Calculated properties

Calculations on Cs3AlBi2 (space group Ibam, #72) with r2SCAN+rVV10 yield a d$_{NN}$(Al–Bi) of 2.85 Å, a d$_{NN}$(Cs–Bi) of 3.76 Å and a NN Cs–Cs separation of 3.76 Å.

With r2SCAN+rVV10, we obtain for C$_{14}$H$_{18}$Cl$_2$N$_2$Pd (space group P$\bar{1}$, triclinic) a d$_{NN}$(H–C) of 1.08 Å, a d$_{NN}$(N–C) of 1.34 Å, a d$_{NN}$(N–Pd) of 2.02 Å and a d$_{NN}$(Pd–Cl) of 2.32 Å.

With DFT-r2SCAN, we obtain for RbLuCu$_2$P$_2$ (space group P$\bar{3}$m1, trigonal) a d$_{NN}$(Cu–P) of 2.30 Å, a d$_{NN}$(Lu–P) of 2.88 Å and a d$_{NN}$(Rb–Cu) of 3.52 Å.

With DFT-r2SCAN, we obtain for Hf12ZrN7 (space group R-3) a d$_{NN}$(Hf–N) of 2.21 Å and a d$_{NN}$(Zr–N) of 2.28 Å.

With DFT-r2SCAN, we obtain for WPt$_2$Au (space group P4/mmm, tetragonal) a d$_{NN}$(W–Pt) of 2.72 Å and a NN Au–Au separation of 2.82 Å.

With r2SCAN+rVV10, we obtain for C$_{16}$H$_{21}$NO$_2$ (space group P2$_1$, monoclinic) a d$_{NN}$(C–H) of 1.08 Å, a d$_{NN}$(C–O) of 1.23 Å, a d$_{NN}$(C–N) of 1.36 Å and a NN C–C separation of 1.39 Å.

With r2SCAN+rVV10, we obtain for BiNi$_2$Te$_3$ (space group R$\bar{3}$m, rhombohedral) a d$_{NN}$(Ni–Te) of 2.53 Å and a d$_{NN}$(Bi–Ni) of 2.68 Å.

Calculations on ScNb$_4$Te$_8$ (space group P6$_3$/mmc, hexagonal) with r2SCAN+rVV10 yield a d$_{NN}$(Nb–Te) of 2.77 Å and a d$_{NN}$(Sc–Te) of 2.85 Å.

Calculations on Fr$_2$Pb$_3$I$_8$ (space group C2/m, monoclinic) with r2SCAN+rVV10 yield a d$_{NN}$(Pb–I) of 3.15 Å and a d$_{NN}$(Fr–I) of 3.82 Å.

Calculations on Ba2SrAg (space group P212121) with DFT-r2SCAN yield a d$_{NN}$(Sr–Ag) of 3.28 Å and a d$_{NN}$(Ba–Ag) of 3.40 Å.

With r2SCAN+rVV10, we obtain for BaBiSb (space group P2$_1$/m, monoclinic) a NN Sb–Sb separation of 2.94 Å, a NN Bi–Bi separation of 3.06 Å and a d$_{NN}$(Ba–Sb) of 3.56 Å.

With r2SCAN+rVV10, we obtain for Na$_2$HgPtI$_6$ (space group P1, triclinic) a d$_{NN}$(Pt–I) of 2.63 Å, a d$_{NN}$(Hg–I) of 2.67 Å and a d$_{NN}$(Na–I) of 3.11 Å.

Calculations on Rb$_3$LiCo$_2$F$_9$ (space group P$\bar{1}$, triclinic) with r2SCAN+U yield a d$_{NN}$(Co–F) of 1.93 Å, a d$_{NN}$(Li–F) of 2.13 Å and a d$_{NN}$(Rb–F) of 2.84 Å.

Calculations on CoIr$_2$Ga$_3$ (space group P4/mmm, tetragonal) with DFT-r2SCAN yield a d$_{NN}$(Co–Ga) of 2.50 Å and a d$_{NN}$(Ir–Ga) of 2.61 Å.

With DFT-r2SCAN, we obtain for SrCeTcN$_4$ (space group P2$_1$/m, monoclinic) a d$_{NN}$(Tc–N) of 1.78 Å, a d$_{NN}$(Ce–N) of 2.42 Å and a d$_{NN}$(Sr–N) of 2.67 Å.

Calculations on CsRb2AgF6 (space group P21/c) with DFT-r2SCAN yield a d$_{NN}$(Ag–F) of 2.08 Å, a d$_{NN}$(Rb–F) of 2.76 Å and a d$_{NN}$(Cs–F) of 2.82 Å.

Calculations on TmCrB4 (space group Pbam, #55) with DFT-r2SCAN yield a NN B–B separation of 1.72 Å, a d$_{NN}$(Cr–B) of 2.26 Å and a d$_{NN}$(Tm–B) of 2.59 Å.

Calculations on Pd$_5$Cu$_4$Au (space group P4/mmm, tetragonal) with DFT-r2SCAN yield a d$_{NN}$(Pd–Cu) of 2.57 Å and a d$_{NN}$(Pd–Au) of 2.80 Å.

With DFT-r2SCAN, we obtain for Ba$_2$Sr$_8$Pd (space group P$\bar{1}$, triclinic) a d$_{NN}$(Sr–Pd) of 3.01 Å, a NN Sr–Sr separation of 4.22 Å and a d$_{NN}$(Ba–Sr) of 4.36 Å.

Calculations on Ba$_2$ZnSnTe$_5$ (space group Cmc2$_1$, orthorhombic) with r2SCAN+rVV10 yield a d$_{NN}$(Zn–Te) of 2.54 Å, a d$_{NN}$(Sn–Te) of 2.89 Å and a d$_{NN}$(Ba–Te) of 3.43 Å.

Calculations on VMn$_5$Ga$_2$ (space group I4/mmm, tetragonal) with DFT-r2SCAN yield a NN Mn–Mn separation of 2.64 Å, a d$_{NN}$(V–Mn) of 2.64 Å and a d$_{NN}$(Mn–Ga) of 2.66 Å.

With DFT-r2SCAN, we obtain for Ta3SbS8 (space group P63mc) a d$_{NN}$(Ta–S) of 2.39 Å and a d$_{NN}$(Sb–S) of 2.55 Å.

With DFT-r2SCAN, we obtain for Ta$_4$Nb$_2$Ge$_3$C$_3$ (space group C2/c, monoclinic) a d$_{NN}$(Ta–C) of 2.19 Å, a d$_{NN}$(Nb–C) of 2.23 Å and a d$_{NN}$(Nb–Ge) of 2.69 Å.

With DFT-r2SCAN, we obtain for ScV$_2$Ru$_3$ (space group P4/mmm, tetragonal) a d$_{NN}$(V–Ru) of 2.56 Å and a d$_{NN}$(Sc–Ru) of 2.77 Å.